DFT results

HSE run on InNiF₆ (P-1) finished: theoretical band gap = 2.87 eV
r²SCAN run on Rh₄Y₃Si₄ (Immm) finished: volume = 17.9 Å³ per atom
r²SCAN run on Al₈PtSc₂ (P4/mmm) finished: mean Bader charge (Sc) = 1.29 e, mean Bader charge (Pt) = -4.66 e, mean Bader charge (Al) = 0.26 e
r²SCAN+rVV10 shifted to the HSE06 gap run on C₇H₄O₃S (P2₁/c) finished: onset of direct absorption at 1 per μm = 4.24 eV, theoretical onset above band gap = 0.00 eV, onset of direct absorption at 10 per μm = 4.28 eV, direct absorption at 589 nm = 0.00 per μm, efficiency of an ideal solar cell 0.5 μm thick by direct absorption = 0.0 %
r²SCAN+rVV10 run on K2AuAsI6 (R3) finished: electrons per atom (filled shells, As 4p) = 2.7, electrons per atom (filled shells, I 5p) = 5.3, band centre from the valence band top (filled shells, I 5p) = -1.74 eV
r²SCAN run on UCeNa₂S₄ (P2/m) finished: electrons per atom (filled shells, Ce 5d) = 1.7, electrons per atom (filled shells, Ce 4f) = 1.2, band centre from the valence band top (filled shells, Ce 4f) = -0.70 eV, electrons per atom (filled shells, U 6d) = 2.0, electrons per atom (filled shells, U 5f) = 3.1, band centre from the valence band top (filled shells, U 5f) = -0.60 eV
r²SCAN run on Mg₂Ca₁₃ (P-1) finished: elastic constant (C11) = 31.9 GPa, elastic constant (C12) = 11.3 GPa, elastic constant (C13) = 12.6 GPa, elastic constant (C22) = 28.3 GPa, elastic constant (C23) = 16.4 GPa, elastic constant (C33) = 29.9 GPa
r²SCAN run on NbGdNaKO₅ (P4/nmm) finished: field gradient Vzz (Nb) = 9.26 ×10²¹ V/m², field gradient's asymmetry (Nb) = 0.00, quadrupole coupling size (Nb) = 71.7 MHz, highest NQR line (Nb) = 11.9 MHz
r²SCAN run on In₃AuNi₂Mg₃ (P-62m) finished: quadrupole coupling size (Ni) = 6.55 MHz, highest NQR line (Ni) = 3.27 MHz, field gradient Vzz (In) = -4.25 ×10²¹ V/m², field gradient's asymmetry (In) = 0.84, quadrupole coupling size (In) = 79.3 MHz, highest NQR line (In) = 12.4 MHz
r²SCAN+rVV10 run on C12H28Cl2CuN4O10 (P-1) finished: nearest neighbours (H–O) = 0.97 Å, nearest neighbours (N–H) = 1.02 Å, nearest neighbours (H–C) = 1.09 Å, nearest neighbours (O–Cl) = 1.45 Å, nearest neighbours (N–Cu) = 2.02 Å
r²SCAN run on diiron carbide (P-31m) finished: mean Bader charge (Fe) = 0.64 e, mean Bader charge (C) = -1.29 e
r²SCAN+rVV10 run on IrLa₈Se₄S₃ (R-3m) finished: wavelength (dip in reflectance) = 560 nm, reflectance (dip in reflectance) = 14 %
r²SCAN run on Ti2V2Pd (I4/mmm) (remark: metallic, and in good metals electrons carry most of the heat) finished: bulk over shear modulus = 2.91, longitudinal sound speed = 5.97 km/s, transverse sound speed = 2.90 km/s, mean sound speed = 3.25 km/s, Debye temperature = 395 K, minimum lattice thermal conductivity = 1.1 W/(m K)
r²SCAN+rVV10 run on UY₂K₃Te₆ (C2/m) finished: magnetisation = 0.082 T
r²SCAN run on Au₂AgIrBa₈ (P2/m) finished: states at Fermi level with spin-orbit coupling = 0.61 per eV per atom
r²SCAN run on AgIrYCa (P4mm) finished: field gradient Vzz (Ca) = -0.76 ×10²¹ V/m², field gradient's asymmetry (Ca) = 0.00, quadrupole coupling size (Ca) = 0.751 MHz, highest NQR line (Ca) = 0.161 MHz, field gradient Vzz (Y) = 1.11 ×10²¹ V/m², field gradient's asymmetry (Y) = 0.00